With DD-r2SCAN, we obtain for Sb on Zr's site in monoclinic ZrO2 (space group P21/c) (net spin 0 μB at charge +1 and 1 μB at charge 0) (remark: one charge is never the lowest (negative U); the host also self-traps holes; such values missed their lab check) a PL band width W(0 K) for hole capture by the 0 state of 0.59 eV.
With r²SCAN, we obtain for a Ga atom (bonded to 4 O; 3.36 Å from the defect) at an O vacancy (charge +2; the missing O was bonded to 1 In and 2 Ga; nearest metals Ga at 2.4 Å, In at 2.5 Å, Ga at 3.4 Å, In at 3.4 Å and Ga at 3.4 Å) in a-InGaZnO (In:Ga:Zn = 2:3:1) (remark: not checked against measurements; a learned potential made the glass; includes a lasting rearrangement of the glass; without the cell's charged background, about 0.2 eV higher per unit of positive charge; with the core hole its sign may differ) an initial-state Ga 1s core-level binding energy shift relative to the Ga average in the defect-free film of -0.11 eV and a Ga 1s binding energy shift in the initial-state approximation, relative to the same atom without the defect of -0.07 eV.
Calculations on an O atom (bonded to 3 Ga; 3.48 Å from the defect) at an O vacancy holding two H (charge +2; as one H on metal and a hydroxyl; the missing O was bonded to 2 Ga and 1 Zn; nearest metals Zn at 1.7 Å, Ga at 1.8 Å, Ga at 3.1 Å, Ga at 3.3 Å and Ga at 3.3 Å) in amorphous GaZnO_x (Ga/Zn = 2/1) with HSE06 on r2SCAN geometries (remark: such values missed their lab check; a learned potential made the glass; includes a lasting rearrangement of the glass) yield a ¹⁷O NMR quadrupolar coupling parameter C_Q of 6.59 MHz.
Calculations on the sublimation In2(C4H7O3)2(Me)4(s) → In2(C4H7O3)2(Me)4(g) (C4H7O3 has SMILES COC(=O)C(C)[O-]) (molecular crystal, space group P21) with r2SCAN+rVV10//rev-vdW-DF2 (remark: the same calculation in rev-vdW-DF2 missed its lab check on differences between like compounds) yield an energy of sublimation in the static-lattice approximation of 147.6 kJ mol⁻¹ and a ΔH_sub(298 K) of 140.6 kJ mol⁻¹.
Calculations on gaseous Sb(NMe2) (name: (dimethylamido)antimony) with binary-encounter-Bethe (BEB) theory on G0W0 levels//ωB97X-D3(BJ) (remark: not checked against measurements; a ground state's spin is unsure) yield a position of the maximum in the electron ionisation cross-section of 63 eV.
Calculations on gaseous RuO2I (name: iododioxoruthenium) with binary-encounter-Bethe (BEB) theory on G0W0 levels//ωB97X-D3(BJ) (remark: not checked against measurements) yield a 70 eV total electron ionisation (EI) cross-section of 12.7 Å², a 100 eV total electron ionisation (EI) cross-section of 12.5 Å², a 200 eV total electron ionisation (EI) cross-section of 10.1 Å², a 500 eV total electron ionisation (EI) cross-section of 6.08 Å² and a 1000 eV total electron ionisation (EI) cross-section of 3.72 Å².
Calculations on the reaction Al* + 3 HCl(g) + CH3CN(g) → Al vacancy holding 3 H + AlCl3(CH3CN)(g) at a top Al atom (originally bonded to 3 O) on bare α-Al2O3(0001) (1.37 nm² cell) with rev-vdW-DF2//r2SCAN+rVV10 (remark: not checked against measurements) yield an overall reaction energy per removed atom of -2.40 eV.
Calculations on the ligand transfer F* + HCOOH → HCOO* + HF, which hands HCOO to a top Al atom (originally bonded to 4 F and 2 O) on amorphous AlOF model (A = 1.39 nm² per surface cell) with rev-vdW-DF2//r2SCAN+rVV10 (remark: r2SCAN+rVV10 missed its lab check on barriers; a higher saddle may lie on the way; one site of one small amorphous model; other bonds change too; the barrier may be largely the molecule's release from another site; the product has a lower form; the starting site has a lower form) yield a maximum energy climb along the path through desorption, from any state to a later one of 3.16 eV.
Calculations on Ag_{i} in rhombohedral LaAlO3 (space group R-3c, No. 167) with DD-RSH-CAM (remark: a lower state may be missing; this method missed its lab check on levels) yield a zero-phonon transition energy for electron capture by the q = +2 defect of 4.20 eV, a Franck–Condon shift for electron capture at charge +2 of 1.24 eV, an average vibrational quantum for electron capture by a centre of charge +2 of 81 meV, a HR factor S, lower limit (e⁻ capture, charge state +2) of 15.3, a classical electron capture barrier for charge state +2 of 1.77 eV and an emission maximum assuming radiative electron capture by a center of charge +2 of 2.96 eV.
Calculations on O interstitial in amorphous In-Ga-Zn-O (In:Ga:Zn = 4:1:1) (site whose relaxed q = 0 state is a peroxy group, bonds in Å: first O to Zn 2.01, In 2.21 and In 2.65, second O to In 2.20 and 2.26) with HISS (remark: a learned potential made the glass; not checked against measurements, and a related check on crystals missed; a single hole may be bound too weakly; one site in one model; includes a lasting rearrangement of the glass) yield a (0/1-) CTL below the CBM of 0.34 eV and a (1-/2-) CTL below the CBM of 1.34 eV.
Calculations on gaseous CdCl (name: cadmium monochloride) with binary-encounter-Bethe (BEB) theory on G0W0 levels//ωB97X-D3(BJ) (remark: this method missed its lab check) yield a peak value of the total electron ionisation cross-section Q_ion of 8.58 Å².
Calculations on an In atom (bonded to 4 O; 3.95 Å from the defect) at interstitial H (charge -1; as H on metal; nearest metals In at 1.8 Å, In at 2.3 Å, In at 2.4 Å, In at 3.6 Å and In at 3.7 Å) in amorphous InZnO_x (In/Zn = 5/1) with r²SCAN (remark: not checked against measurements; a learned potential made the glass; usually not the lowest form at this charge; includes a lasting rearrangement of the glass; without the cell's charged background, about 0.2 eV higher per unit of positive charge; with the core hole its sign may differ) yield an initial-state In 1s core-level binding energy shift relative to the In average in the defect-free film of 0.21 eV and an In 1s binding energy shift in the initial-state approximation, relative to the same atom without the defect of 0.03 eV.
Calculations on H at an interstitial site near the interface of h-BN on monolayer WSe2 (0.5 Å from interface 2 on the monolayer WSe2 side, q = +1: bonded to 1 N, q = -1: bonded to 1 B) with r2SCAN+rVV10 (remark: one site in one model; a metastable level in HSE06; includes a wider rearrangement of the stack; not converged with the cell's size; the same calculation in HSE06 missed its lab check) yield a CTL (+1/0) referenced to the VBM of single-layer WSe2 of 1.33 eV and a CTL (0/-1) referenced to the VBM of single-layer WSe2 of 0.81 eV.
Calculations on zinc diffusing interstitially in zinc-blende GaAs (path: the lowest for long-range travel, charge 0) with r²SCAN (remark: a rival form or path lies close; this method missed its lab check) yield a lowest principal value of the migration dipole tensor, P_saddle − ⟨P_ground⟩ with the ground state averaged over its orientations (positive when it dilates the lattice) of -1.8 eV, a second-largest eigenvalue of the migration dipole tensor P_sad − ⟨P_gs⟩, ground state averaged over its orientations, positive sign for dilation of -0.6 eV and a largest eigenvalue of ΔP_ij = P_ij(saddle) − ⟨P_ij(ground state)⟩ averaged over orientations (positive for lattice expansion) of 3.3 eV.
Calculations on a free-standing 0.71 nm thick (0001) film of WC (space group P-6m2) (5 atomic layers, both faces W-terminated, with 6.8 N atoms/nm² adsorbed in an ordered layer on the top face, 300 K, current along [11-20]) with r²SCAN (remark: not checked against measurements) yield a Sharvin conductance per unit width of 5.82 G₀/nm, a Sharvin conductance per unit area of 0.635 ×10¹⁵ S/m², an area-normalized ballistic conductance relative to bulk of 2.40, a conductivity relative to bulk at the same constant relaxation time of 2.14 and a G_bal/G_bal,clean along the same crystal direction of 1.23.
With HSE06//r2SCAN+rVV10, we obtain for initially clean amorphous InGaZnO4 with 3.4 O atoms per nm² each replaced by 2 F (A = 1.16 nm² per surface cell) (remark: a rebuilt layer, which a real surface needn't reach; one patch of a glass that a learned potential made) a local LUMO energy in the slab's upper half (vacuum level as zero) of -5.69 eV.